Simulation summary

SrSi7P10 [P1, #1] was studied in HSE06, where its computed energy band gap equals 1.4 eV.